Calculated properties

1. formation of the [TeO(OH)$_{5}$]⁻ anion by H⁺ release from aqueous [Te(OH)$_{6}$]: ωB97M-V/C-PCM//B3LYP-D4 with no outer waters and a literature proton hydration energy (remark: the same calculation in ωB97M-V/SMD missed its lab check) acid ionization constant (pK_a) at 25 °C 8.6
2. SiF3N(CH3)2 adsorbed on Si-terminated PtSi(011) (axes b < a < c): detailed balance with unit sticking on r2SCAN+rVV10//rev-vdW-DF2 (remark: the same calculation in rev-vdW-DF2 missed its lab check on binding energies) desorption rate constant at 200 °C, log10(k/s⁻¹) 7.5, desorption rate constant at 300 °C, log10(k/s⁻¹) 9.4, desorption rate constant at 400 °C, log10(k/s⁻¹) 10.6
3. gaseous tris(acetylacetonato)iridium (Ir(acac)3), C atom (bonded to H and 2 C; one of 3 alike), isolated, in vacuum: HSE06 ΔSCF on r2SCAN+rVV10 geometries (remark: its lab check passed, but lacked some of these elements) E$_{B}$(C 1s) (E$_{vac}$ = 0, calibrated to one experimental line) 289.26 eV, C 1s binding energy shift relative to C bonded to 4 H in gas-phase CH$_{4}$ -1.58 eV
4. additional B atom in a-Ta$_{2}$N, in one cell, at the most stable site, with nearby atoms Ta 2.30, Ta 2.33, Ta 2.36, Ta 2.43, Ta 2.44, Ta 2.47, Ta 2.49 Å away, without zero-point energy: RPBE on rescaled r2SCAN geometries (remark: not checked against measurements; a learned potential made the glass) solution energy at the most stable site (per atom, from α-rhombohedral B) -1.47 eV
5. gas-phase dissociative ionization e⁻ + TaCl4(NEt2) → TaCl4⁺ + NEt2 + 2 e⁻: PBE0-D3(BJ)//ωB97X-D3(BJ) (remark: not checked against measurements) thermochemical threshold at 0 K 10.35 eV
6. hydroxylated monoclinic ZrO$_{2}$($\bar{1}$11) surface with a bridging OH density of 4.5 nm⁻², reaction (O)2Zr(NMe2)2* + H2O → (O)2Zr(NMe2)(OH)* + HNMe2 (co-reactant's ligand exchange; following O-H* + Zr(NMe2)4 → O-Zr(NMe2)3* + HNMe2 and then O-H* + O-Zr(NMe2)3* → (O)2Zr(NMe2)2* + HNMe2; the grafted Zr is bonded to four O of the surface), lateral cell area of 1.33 nm²: HSE06-D3(BJ)//r2SCAN+rVV10 (remark: not checked against measurements) energy of adsorption before reaction, with negative values for bound states -1.41 eV, E$_{rxn}$ (separated products vs. separated reactants) 0.09 eV, E$_{rxn}$ at the most stable site found (separated products vs. separated reactants) -0.66 eV, reaction energy from separated reactants to adsorbed products, before desorption -1.37 eV, energy required to desorb the gaseous product 1.45 eV
7. LaPtAl [Pnma], structure optimized with r2SCAN, axes chosen so that c > a > b: r2SCAN + spin-orbit coupling + Boltzmann transport with a constant mean free path (remark: not checked against measurements) transverse orbital magnetoresistance ratio averaged over three axes for field times mean free path of 100 T nm 4.0 %, transverse orbital magnetoresistance ratio averaged over three axes for field times mean free path of 1000 T nm 92 %, orbital contribution to the longitudinal magnetoresistance at Bλ = 100 T nm, averaged over x, y and z 1.6 %, orbital contribution to the longitudinal magnetoresistance at Bλ = 1000 T nm, averaged over x, y and z 25 %
8. diamond-cubic Ge [Fd-3m], Se on Ge's site, at the measured lattice, charge 0, atom: Ge with 3 Ge at 2.44 Å and 1 Se at 2.58 Å, 2.6 Å from the defect: r2SCAN ΔSCF (remark: such values missed their lab check; one k-point can split like atoms by about 0.3 eV; less sure, as charge may have moved towards the hole) Ge 2p binding energy shift with respect to the pristine bulk 0.14 eV, final-state relaxation contribution to the Ge 2p BE shift from the perfect-lattice value -0.32 eV
9. Co solute at the fcc Rh Σ5 (001) twist boundary, occupying Rh lattice sites, 2.77 solutes per nm²: PBEsol + Landauer transport (remark: the same calculation in r2SCAN missed its lab check on pure metals' clean boundaries; what a magnetic solute adds depends strongly on the functional; may not be converged) spin-up RA product 0.998 fΩ m², spin-down areal resistance 0.891 fΩ m²
10. monoclinic hafnia, hydrogen at an interstitial site paired with an yttrium atom occupying a hafnium lattice site, charge state 0, C1 symmetry: DFT (r2SCAN) bond length r(H–O) in the defect centre 0.976 Å, H···O distance from the defect H atom to the nearest acceptor it points toward 1.901 Å, net spin magnetic moment 0 Bohr magnetons
11. overlayer of CH on Si-terminated NiSi$_{2}$(111), lateral cell area: 1.15 nm²: RPBE//rev-vdW-DF2 (remark: not checked against measurements; the surface itself rearranges; lies above a mixture of thinner and denser layers in rev-vdW-DF2) adsorbate formation energy averaged over the layer, 3.5 nm⁻², with chemical potentials set by CH$_{4}$(g) and H$_{2}$(g) 2.09 eV
12. Langmuir–Hinshelwood reaction O* + H$_{2}$O* → 2 OH* on Ru(10$\bar{1}$1): harmonic transition-state theory on RPBE//rev-vdW-DF2 log10 of the forward rate constant in s⁻¹ at 200 °C, per site at unit coverages 6.4, log10 of the forward rate constant in s⁻¹ at 300 °C, per site at unit coverages 7.3, log10 of the forward rate constant in s⁻¹ at 400 °C, per site at unit coverages 7.9, log10 of the reverse rate constant in s⁻¹ at 300 °C, per site at unit coverages 8.8
13. molybdenum [Im$\bar{3}$m], (5 5 -2) surface, vicinal to (110), no surface reconstruction: DFT-PBEsol (remark: not checked against measurements) E$_{surf}$ 3.4 J/m^2
14. an isolated pair of neutral In and Xe atoms, lowest electronic state found, positive if the Xe end is positive: scalar-relativistic r2SCAN dipole at 1.4 Å internuclear separation 4.48 D, dipole at 1.5 Å internuclear separation 4.70 D, dipole at 1.6 Å internuclear separation 4.85 D, dipole at 1.8 Å internuclear separation 4.93 D, dipole at 2 Å internuclear separation 4.70 D, dipole at 2.2 Å internuclear separation 4.22 D
15. pseudomorphic Al on Mo(100), 3 monolayers: r2SCAN+rVV10 (remark: the slab's magnetism may be an artefact) work function 4.62 eV, nearest-neighbor distance from the first layer to substrate Mo 2.66 Å, Bader charge per atom in the first layer 0.82 e, unsigned Hirshfeld spin moment per atom in the outermost layer 0.00 Bohr magnetons
16. breaking of the Si-O bond in Si(OH)$_{2}$F-OH with HF$_{2}$⁻ as the aqueous etching species, microsolvated by 3 extra waters, 1 mol/L etchant, associative route: r2SCAN-D4/SMD//B3LYP-D4 (remark: this method missed its lab check) ΔG of the reactant complex vs. separated reactants (25 °C) -7.3 kJ mol⁻¹, Gibbs free energy of the first transition state (Si-F bond formation and H transfer) relative to the separated reactants at 25 °C 20.3 kJ mol⁻¹, free energy of intermediate 1 (adduct) at 25 °C with respect to the separated reactants -1.1 kJ mol⁻¹, Gibbs free energy of TS2 (2 H transfers) relative to the separated reactants at 25 °C 12.9 kJ mol⁻¹, G$_{rel}$ of intermediate 2 (adduct, 25 °C, reference: reactants at infinite separation) 10.3 kJ mol⁻¹, relative Gibbs energy of TS3 (Si-O scission, 25 °C, separated reactants = 0) 18.3 kJ mol⁻¹
17. HF-mediated hydrolytic cleavage of the Si–Si bond of the silicon model cluster Si(SiH$_{3}$)(OH)$_{2}$-SiH$_{3}$ in water, 3 extra explicit H2O, [etchant] = 1 M, direct route, no adduct: B3LYP-D4/C-PCM (remark: this method missed its lab check) Gibbs free energy increase at 25 °C between the two points that define the ωB97M-V barrier 108.8 kJ mol⁻¹
18. SrZn$_{11}$ [I4$_{1}$/amd], r2SCAN lattice parameters and atomic positions: LAK average Fermi velocity 8.63 ×10⁵ m/s
19. Cu$_{2}$O(100) with 5.6 bridging OH/nm² (model of native copper oxide), reaction O-H* + Ru(EtCp)(NC4H4) → O-Ru(EtCp)* + pyrrole (Ru(EtCp)(NC4H4) = (ethylcyclopentadienyl)(pyrrolyl)ruthenium), slab cell with a surface area of 1.43 nm²: rev-vdW-DF2//r2SCAN+rVV10 (remark: r2SCAN+rVV10 missed its lab check on barriers; a higher saddle may lie on the way) activation barrier from the adsorbed state 1.37 eV, transition-state energy relative to the separated reactants 0.41 eV
20. the aqueous conversion of [Hg(C2H3O2)(H2O)3]⁺ (roughly trigonal bipyramidal, singlet, ligand bound by 2 carboxyl O) to [Hg(C2H3O2)(H2O)5]⁺ (octahedral, singlet, ligand bound by 1 carboxyl O), balanced by liquid water; ligand, in any protonation state: acetate: r2SCAN-D4/SMD//B3LYP-D4 with no outer waters (remark: not checked against measurements) standard free energy change ΔG° at 25 °C 4.3 kJ mol⁻¹
21. wz-GaN with a cation-site Y concentration of 16.7%, (0001) film, ε$_{xx}$ = ε$_{yy}$ = +1%, single SQS cell (Ga$_{40}$Y$_{8}$N$_{48}$), single ferroelectric domain: DFT (LDA) (remark: not checked against measurements) piezoelectric coefficient e$_{33}$ 1.65 C m⁻², piezoelectric coefficient e$_{31}$ -0.55 C m⁻², piezoelectric coefficient e$_{15}$ -0.30 C m⁻², effective thin-film piezoelectric coefficient e$_{31}$,f -1.25 C m⁻²
22. the gas-phase reaction MoCp2H2 + NH3 → MoCpH2(NH2) + CpH: transition-state theory on PBE0-D3(BJ) (remark: not checked against measurements; the saddle lies below the separated products; a ground state's spin is unsure; the barrier from the reactants' complex may be much higher) log10 of the effective first-order rate constant in s⁻¹ for 100 Pa of coreactant at 200 °C -19.4, log10 of the effective first-order rate constant in s⁻¹ for 100 Pa of coreactant at 300 °C -15.5, log10 of the effective first-order rate constant in s⁻¹ for 100 Pa of coreactant at 400 °C -12.8
23. clean CaO(100), reaction Ca* + BCl3(g) → [1 B in Ca's place, with 1 Cl adsorbed]* + CaCl2(g) at a top Ca atom (originally bonded to 5 O), A = 1.37 nm² per surface cell: HSE06-D3(BJ)//r2SCAN+rVV10 (remark: not checked against measurements) ΔE$_{conv}$ -1.19 eV
24. TaH3(cyclo[CCHCHCHCH])Cp adsorbed on Si-terminated TaSi2(10-12): r2SCAN+rVV10//rev-vdW-DF2 (remark: the same calculation in rev-vdW-DF2 missed its lab check) reaction energy of formation from solid tantalum, gaseous CH$_{4}$ and gaseous H$_{2}$ 10.31 eV